Simulation summary

PrOs$_{2}$Si$_{2}$ (praseodymium osmium silicide) (space group I4/mmm, tetragonal) was studied in r2SCAN, where its ħω_max equals 51 meV.
Electrons in AgAlO2 (space group P63/mmc) was studied in PBEsol on HSE06 bands, where its ħω_max equals 97 meV.
Within PBEsol on HSE06 bands, free carriers (electrons) in chalcopyrite CuGaS$_{2}$ (space group I$\bar{4}$2d, tetragonal) is found to have a ħω_max of 48 meV.
the Nd-Tl compound NdTl$_{3}$ (space group Pm$\bar{3}$m, cubic) was studied in r2SCAN, where its ħω_max equals 15 meV.
Within r2SCAN, TiP-type HfP (space group P6$_{3}$/mmc, hexagonal) is found to have a ħω_max of 51 meV.
Within r2SCAN, ScPdGa (space group Pnma) is found to have a ħω_max of 33 meV.
Hole transport in ordered In$_{0.5}$Ga$_{0.5}$N (space group Pmc2$_{1}$, orthorhombic) was studied in PBEsol on HSE06 bands with spin–orbit coupling, where its ħω_max equals 85 meV.
Within r2SCAN, tetragonal ZrH$_{2}$ is found to have a ħω_max of 170 meV.
Within r2SCAN, Ti4ON3 (space group Pm-3m) is found to have a ħω_max of 73 meV.
YbMgGa4 (space group P-6m2) was studied in r2SCAN, where its ħω_max equals 29 meV.
Within r2SCAN, ZrTe$_{4}$ (zirconium telluride) (space group P4/mcc, tetragonal) is found to have a ħω_max of 27 meV.
Within PBEsol with spin–orbit coupling, HfTa$_{3}$C$_{4}$ (hafnium tantalum carbide) (space group Pm$\bar{3}$m, cubic) is found to have a ħω_max of 91 meV.
Within r2SCAN, LuNiGe$_{2}$ (lutetium nickel germanide) (space group Cmcm, orthorhombic) is found to have a ħω_max of 38 meV.
Nd$_{2}$RhSi$_{3}$ (neodymium rhodium silicide) (space group P6/mmm, hexagonal) was studied in r2SCAN, where its ħω_max equals 54 meV.
η-TiNi$_{3}$ was studied in r2SCAN, where its ħω_max equals 38 meV.
Within r2SCAN, Zr3O (space group P6322) is found to have a ħω_max of 54 meV.
Free carriers (electrons) in ScRhF$_{6}$ (scandium rhodium fluoride) (space group R$\bar{3}$, rhombohedral) was studied in PBEsol on HSE06 bands (remark: The power factor isn't converged with the carriers' mesh of wavevectors; At their thermal speed the carriers would travel less than 0.5 nm between collisions, so transport in bands, which the calculation assumes, doesn't hold), where its ħω_max equals 83 meV.
Within PBEsol with spin–orbit coupling, shandite-type Pd$_{3}$Tl$_{2}$S$_{2}$ is found to have a ħω_max of 43 meV.
the Mg-Ir-Cu compound Mg$_{4}$IrCu (space group I422, tetragonal) was studied in PBEsol with spin–orbit coupling, where its ħω_max equals 41 meV.
Sc$_{2}$Se (scandium selenide) (space group Cmcm, orthorhombic) was studied in r2SCAN, where its ħω_max equals 33 meV.
Within r2SCAN, YRh$_{4}$Ge$_{6}$ (yttrium rhodium germanide) (space group I$\bar{4}$2m, tetragonal) is found to have a ħω_max of 37 meV.
Sm2InGe2 (space group P4/mbm) was studied in r2SCAN, where its ħω_max equals 28 meV.
Within PBEsol on HSE06 bands with spin–orbit coupling, hole transport in ordered Cd$_{0.5}$Zn$_{0.5}$Te (space group P$\bar{4}$m2, tetragonal) is found to have a ħω_max of 24 meV.
BaAl$_{2}$Ge$_{2}$ (barium aluminum germanide) (space group I4/mmm, tetragonal) was studied in r2SCAN, where its ħω_max equals 44 meV.